Simulation summary

Q: What does DD-r²SCANH with spin-orbit coupling give for orthorhombic SrAg2SiS4 in #23?
A: The excess of the least direct gap over the band gap by DD-r2SCANH is 0.35 eV.

Task: estimate the r²SCAN result for a tetragonal TaCo4Be3(113) slab in #123 (nonmagnetic calculation).
Answer: work function 4.60 eV

Q: What does G0W0 with the Bethe-Salpeter equation (from r²SCAN) give for La3Al5O12 garnet?
A: The calculated binding energy of the exciton that the optical gap counts is 0.68 eV.

Q: What does DD-RSH-CAM with spin-orbit coupling give for ferroelectric lithium tantalate in #161?
A: The calculated band gap is 6.47 eV.
Experiment gives it a band gap of 4.8 eV.

Task: estimate the r²SCAN+U result for triclinic Li8Mn3Cr(PO4)6 in #1 (remark: the magnetic order is undecided).
Answer: net moment 0.02 μB per atom

Task: estimate the r²SCAN result for hexagonal Zr4Ti3 in #174.
Answer: density 5.78 g/cm³, energy above competing phases 45 meV/atom, cohesive energy 5.21 eV/atom and states at Fermi level 0.85 per eV per atom

Task: estimate the G0W0 from r²SCAN result for orthorhombic Cd2PtO4 in #55.
Answer: least direct gap by G0W0 from r2SCAN 1.98 eV and excess of the least direct gap over the band gap by G0W0 from r2SCAN 0.11 eV

Task: estimate the r²SCAN result for ZnBeO2 in Pna21.
Answer: density 4.91 g/cm³, energy above competing phases 27 meV/atom and cohesive energy 5.02 eV/atom